Measurements on unstrained NaCl (NaCl type, Fm-3m) find a band gap of 8.5 eV.
Task: estimate the GW (G₀W₀@PBE) result for halite (NaCl) (+0.8% uniaxial deformation along [110]).
Answer: theoretical band gap 8.03 eV